* intermetallic Nb5In(11-2) in C2/m, No. 12: r²SCAN E_vac − E_F 4.35 eV
* calcium monoaluminate (CaAl2O4) in P2_1/m, No. 11: r²SCAN ρ 3.64 g/cm^3, decomposition energy (negative if stable) -13 meV atom⁻¹, cohesive energy 6.27 eV atom⁻¹; vs measured: CaAl2O4 (monoclinic, P21/c): density = 2982 kg/m³
* intermetallic MnFePd6(112) in P4/mmm, No. 123: r²SCAN (remark: on (112), next to Pd) E_ads(dissociated H2, adjacent fragments, r2SCAN) -0.98 eV
* zirconium gallium germanide (Zr4Ga3Ge) in Pmma, No. 51: r²SCAN magnetic moment per atom 0.00 μB/atom
* Bi2TeBr(0001) in R-3m, No. 166: the study of adsorption in HSE06+D4 (starting from r2SCAN+rVV10's structures) E_ads of CO (HSE06+D4) -0.06 eV
* intermetallic FeCo6(0001) in R-3, No. 148: r²SCAN N2 adsorption energy ΔE_ads in the molecular state from r2SCAN -0.35 eV
* La5As4Te(105) in Immm, No. 71: r2SCAN+rVV10 E_vac − E_F 3.15 eV
* zirconium palladium silicide (ZrPd5Si) in P4/mmm, No. 123, (112)-oriented surface: r²SCAN surface energy per unit area 1.60 J m-2
* U2IrC2 in I4/mmm: r²SCAN enthalpy of formation -0.46 eV atom⁻¹
* intermetallic Y5Ga3 in P6_3/mcm, No. 193: r²SCAN relative area of the {0001} form in the equilibrium morphology 1.6 %
* intermetallic Sc5Rh2 in P6_3/mmc, No. 194: r²SCAN enthalpy of formation -0.60 eV atom⁻¹
* Bi2CaS2F4 in I4/mmm, No. 139: r2SCAN+U, scaled to measurement r2SCAN+U-derived photon energy of Mn(II) emission 2.32 eV
* zinc orthosilicate phase II, Co at the Si position (CoSi): r2SCAN, against HSE06's band edges defect donor level below the conduction band edge 3.68 eV, acceptor level above the VBM 3.00 eV, depth of the deepest CTL from the closest band edge 1.74 eV
* radium scandium oxide (Ra2Sc2O5) in Pbam, No. 55: HSE calculated E_g 4.01 eV
* CuGePS in Pca2_1, No. 29: HSE calculated direct gap E_g^dir 1.56 eV, calculated E_gap with SO coupling 1.27 eV
* KZn4As2P in P4/mmm: G₀W₀@r2SCAN one-shot GW band gap 0.81 eV
* Zr2SnC MAX phase in P63/mmc: r2SCAN+rVV10 bulk modulus K 141 GPa
* calcium lanthanum ruthenium oxide (Ca2LaRuO6) in Pc, No. 7, neutral missing O atom (VO), O-rich limit: r²SCAN formation energy E_f 4.36 eV
* AlV3O9 in C2/c, neutral V vacancy, V-rich: r2SCAN+U formation energy E_f 10.71 eV
* uranium zirconium nitride (UZrN2) in R-3m, No. 166, neutral missing N atom (VN), N-rich limit: r²SCAN formation energy E_f 4.47 eV
* zirconium selenide (ZrSe) in P4/nmm, No. 129: RPA on RPBE's orbitals, for r2SCAN's lowest face surface energy γ (RPA) 0.33 J m-2
* strontium palladium molybdenum oxide (Sr8Pd23MoO32) in I-4m2, No. 119: r²SCAN site magnetic moment (max.) 0.99 μB, saturation magnetisation μ_0M_s 0.03 T, absolute spin polarisation at the Fermi level 24 %, energy gain of the FM state over the most stable alternative spin configuration 10 meV per magnetic atom
* zinc tin oxide (ZnSn2O5) in Cmcm, No. 63, (100)-oriented surface: r²SCAN surface energy per unit area 0.95 J m-2
* mercury gold aluminum selenide (Hg2AuAlSe4) in I-42m, No. 121: r2SCANh magnetic moment per atom 0.00 μB/atom